Computed values

distorted cubic TaN(100) without adsorbates, surface Ta atom (bonded to 5 N, and to S of the adsorbate; 0.6 Å below the adsorbate-free surface's top heavy atom) beside reacted SF6 (split into F2S (on Ta) and 4 × F (on Ta)), surface concentration Γ = 0.65 nm⁻²
functional: RPBE ΔSCF on r²SCAN+rVV10 geometries
remark: its lab check passed, but had no case like this; the thin slab distorts; the surface is metastable, as it has a lower form; the slab is probably too thin, so it may be 0.4 eV off; other products may be lower
Ta 4f7/2 CLS relative to the substrate component: -0.36 eV

monoclinic HfO2 in P21/c, interstitial Co, in its lowest form at each charge
functional: DFT-HSE06
remark: the supercell may bias an open shell's anisotropy; not checked against measurements
(+2/+1) charge transition level above the VBM at -1.5% hydrostatic volume change: 3.066 eV
(+2/+1) charge transition level above the VBM at +1.5% hydrostatic volume change: 3.052 eV
(+2/+1) charge transition level above the VBM at -2% biaxial strain in the (001) plane: 3.066 eV
(+2/+1) charge transition level above the VBM at +2% biaxial strain in the (001) plane: 3.081 eV
(+2/+1) charge transition level above the VBM at -1% strain under uniaxial stress along [100]: 3.058 eV
(+2/+1) charge transition level above the VBM at +1% strain under uniaxial stress along [100]: 3.049 eV